Crystal & Symmetry & System & Method & Remark & Result \\
\hline
wurtzite GaN & P63mc & Ir on Ga's site, charge 0, spin 1, about Cs symmetry, nucleus: Ga with 4 N at 1.93 to 1.95 Å, 3.15 Å from the atom with the most spin, mean of 2 alike & r2SCAN on HSE06 geometries & the isotropic part lacks core polarization; in a test radical the isotropic part was over 25% off the all-electron value & isotropic ⁶⁹Ga hyperfine coupling a 8.86 MHz; axial ⁶⁹Ga hyperfine coupling b (A∥ = a + 2b) -1.12 MHz \\
initially clean Si(100)-p(2×2) (asymmetric dimers) with 5.1 Br/nm² added & - & recoil ejection of SiBr from the surface, kick along the outward normal to the group SiBr as a whole, which has 3 Si-Si bonds to the surface and whose Si lies 2.10 Å below the highest atom, 1.18 nm² cell at 0 K, one trajectory after a recoil of 17.2 eV & r2SCAN molecular dynamics & - & kinetic energy of the SiBr along the normal (at 9.43 fs) 16.24 eV; kinetic energy of the SiBr along the normal (at 19.32 fs) 14.13 eV; kinetic energy of the SiBr along the normal (at 29.53 fs) 11.96 eV; kinetic energy of the SiBr along the normal (at 40.14 fs) 10.87 eV; kinetic energy of the SiBr along the normal (at 53.14 fs) 9.93 eV; kinetic energy of the SiBr along the normal (at 64.96 fs) 9.22 eV \\
vitreous GeO2 & - & reaction Ge-O + HBr → Ge-Br + H-O of one molecule with one Ge-O bond, at one 1.75 Å bond picked for a low transition state, with the attacked Ge bonded to 4 O, and the leaving O to 2 Ge at an angle of 127° to the bond & rev-vdW-DF2 on r2SCAN+rVV10 geometries & not checked against measurements; a learned potential made the glass & energy of the molecule beside the bond before it reacts (relative to the free gas and the empty glass) -0.47 eV \\
4H-carborundum & P63mc, hexagonal & Mg–Ti defect pair (Mg_Si–Ti_Si), on the hexagonal site of Si and the quasi-cubic site of Si, net spin 3 μB at charge +1 and 2 μB at charge 0 & hybrid DFT (HSE06) & the spin is unsure; the pair isn't bound at some charges & transition level above valence band (+1/0) 0.18 eV; transition level below conduction band (+1/0) 2.96 eV \\
HfO2 & Pca21 & interstitial O next to interstitial O, charge +2, at a 3-fold site of O, C1 symmetry, local vibrational mode: the 3rd highest of 3, mainly a stretch of O-O & DFT (r2SCAN) & its lab check passed, but had no case like this & harmonic wavenumber 862 cm-1; harmonic wavenumber (¹⁸O in place of ¹⁶O at a nearby O and the O with the shortest nearest-neighbour distance of the defect's 3) 839 cm-1; harmonic wavenumber (¹⁸O in place of ¹⁶O at an O 1.48 Å from the defect's O) 840 cm-1 \\
one Y atom on free-standing graphene with a six-atom hole (one ring) whose 6 rim atoms each carry one F & - & where it lands & r2SCAN+rVV10 & - & Bader charge of Y 1.28 e; Hirshfeld moment of Y 0.86 μB; net spin moment 0.97 μB; shortest Y-C distance 2.20 Å; shortest Y-F distance 2.30 Å \\
amorphous indium-gallium oxide (1:5 In:Ga) & - & O atom (bonded to 1 In and 2 Ga; to 3 Ga without the defect; 2.91 Å from the defect) at an O vacancy holding one H (charge -1; as H on metal; the missing O was bonded to 1 In and 2 Ga; nearest metals In at 1.9 Å, Ga at 2.0 Å, Ga at 2.8 Å, Ga at 3.5 Å and Ga at 3.6 Å) & DFT (r2SCAN) & such values missed their lab check; a learned potential made the glass; it may ionize in a larger cell; metals trap two of the electrons, and in HSE06 such forms are almost never as stable as charge +1 & quadrupole coupling C_Q of ¹⁷O 5.17 MHz; field-gradient asymmetry η 0.46 \\
monolayer MoSe2 on a polar monolayer of CuBiP2Se6 & - & 2×2 on 1×1 cells, the polar layer strained to fit, the polar layer's dipole away from MoSe2, which lies on its side without the Cu & rev-vdW-DF2 & not checked against measurements; sensitive to the choice of valence shells & interlayer binding energy 17.53 meV/Å²; interlayer spacing between the facing atomic planes 3.350 Å \\